In2TeSe [R3m]
functional: GW (G0W0@PBE)
remark: doubtful: the result may have an error that comes from the set-up or the analysis
calculated band gap: 0.16 eV

monoclinic SnK2GeCl6 [Pm]
functional: r2SCAN+D3(BJ)
remark: doubtful: it includes the strain energy of another functional's geometry
energy of formation: -1.60 eV per atom

Ge2O3 [Cmcm]
functional: GGA-PBE
hole mass (harmonic mean over directions): 1.683 m_e

tetragonal Zr2MgN3I [P4/mmm]
functional: GGA-PBEsol
density of states within about 0.2 eV of the Fermi level: 0.222 states/eV per atom
shear modulus (Hill average): 57.06 GPa
Young's modulus (Hill average): 146.5 GPa
elastic constant C11: 311.2 GPa
elastic constant C12: 124.4 GPa
elastic constant C13: 30.33 GPa

TiCrN2 [R-3m], at 1.5 GPa
functional: MACE-MPA-0 (machine-learned potential)
volume: 8.8 Å³ per atom

trigonal ZnSe [P3m1], at the lattice parameters of ZnS
functional: PBE0@PBE
calculated band gap: 3.81 eV
experimental value: unstrained ZnSe (F-43m): band gap 2.7 eV (bulk)

monoclinic TiNi6Ir2Si3 [Pm]
functional: PET-OMat-S (machine-learned potential)
lowest optical phonon at the zone centre (negative if imaginary): 70.13 cm⁻¹

Ta2TiN3 [P-6]
functional: revPBE
density of states within about 0.2 eV of the Fermi level: 0.250 states/eV per atom